r2SCAN+D3(BJ) predicts that ordered BaTe0.5Se0.5S (#6) has a mixing energy relative to BaSeS and BaTeS in the Cmcm structure of 6.307 meV atom⁻¹.